RbInSnCl6 [P312] by r2SCAN+rVV10 => E$_{form}$ -1.55 eV per atom
half-Heusler LaPdBi by r2SCAN+rVV10 => E$_{form}$ -1.09 eV per atom
SrPb$_2$S$_3$ [Immm, orthorhombic] by r2SCAN+rVV10 => E$_{form}$ -1.28 eV per atom
Sr3Au4Ge4 [Immm] by r2SCAN => E$_{form}$ -0.65 eV per atom
SrRuRhB$_2$ [I$\bar{4}$m2, tetragonal] by r2SCAN => E$_{form}$ -0.52 eV per atom
Y5NbRu6 [Immm] by r2SCAN => E$_{form}$ -0.33 eV per atom
K2LiSnCl5 [Cmc21] by r2SCAN+rVV10 => E$_{form}$ -1.83 eV per atom
Ca$_6$PdAg$_3$ [P2$_1$/m, monoclinic] by r2SCAN => E$_{form}$ -0.29 eV per atom
alpha-NaCoPO$_4$ by r2SCAN+U => E$_{form}$ -2.23 eV per atom
Al2Au2Nd [P4/nmm] by r2SCAN => E$_{form}$ -0.82 eV per atom
ErFe4Al9Si6 [P42/nmc] by r2SCAN => E$_{form}$ -0.29 eV per atom
LaNi$_2$Au [Pmma, orthorhombic] by r2SCAN => E$_{form}$ -0.50 eV per atom
Rb3Na2RhF9 [P-3m1] by r2SCAN => E$_{form}$ -2.62 eV per atom
K$_3$Er$_3$NpS$_8$ [R$\bar{3}$m, rhombohedral] by r2SCAN+rVV10 => E$_{form}$ -2.12 eV per atom
Ba$_7$In$_2$SbN$_2$ [Cmmm, orthorhombic] by r2SCAN+rVV10 => E$_{form}$ -0.80 eV per atom
Fe$_2$TiO$_4$ [C2/c, monoclinic] by r2SCAN+U => E$_{form}$ -2.24 eV per atom; vs experiment: Fe2TiO4 (ulvospinel, Fd-3m): formation enthalpy = -1488.5 kJ/mol, or -2.2039 eV/atom (298 K)
SrHgTi$_2$O$_6$ [C2/c, monoclinic] by r2SCAN => E$_{form}$ -2.74 eV per atom
Sr4SCl6 [P42/nmc] by r2SCAN+rVV10 => E$_{form}$ -2.80 eV per atom
Y$_2$CuGa$_3$ [P3m1, trigonal] by r2SCAN => E$_{form}$ -0.68 eV per atom
FrMnFeF$_6$ [Imma, orthorhombic] by r2SCAN+U => E$_{form}$ -2.89 eV per atom
Rb$_3$MnBr$_7$ [P4/mbm, tetragonal] by r2SCAN+U+rVV10 => E$_{form}$ -1.39 eV per atom
MnScCl$_6$ [C2, monoclinic] by r2SCAN+U+rVV10 => E$_{form}$ -1.82 eV per atom
NbCo$_2$B [P2$_1$/c, monoclinic] by r2SCAN => E$_{form}$ -0.38 eV per atom
Sr3Rh2Sn7 [Cmmm] by r2SCAN => E$_{form}$ -0.59 eV per atom
Sm2YIn3Te6 [C2/m] by r2SCAN+rVV10 => E$_{form}$ -1.15 eV per atom
LaMgGa$_2$ [Pnma, orthorhombic] by r2SCAN => E$_{form}$ -0.61 eV per atom
C$_{17}$H$_{13}$ClCuN$_4$O$_4$ [P$\bar{1}$, triclinic] by r2SCAN+rVV10 => E$_{form}$ -0.16 eV per atom
La$_6$Ni$_2$Ir [P2$_1$/c, monoclinic] by r2SCAN => E$_{form}$ -0.32 eV per atom
AgCu$_3$Mn$_4$O$_{12}$ [Im$\bar{3}$, cubic] by r2SCAN+U => E$_{form}$ -1.33 eV per atom
ScZr$_3$Zn$_8$ [P3m1, trigonal] by r2SCAN => E$_{form}$ -0.36 eV per atom
La2InF2 [I4/mmm] by r2SCAN => E$_{form}$ -2.65 eV per atom
CeHf$_2$MoO$_8$ [Cmmm, orthorhombic] by r2SCAN+U => E$_{form}$ -3.29 eV per atom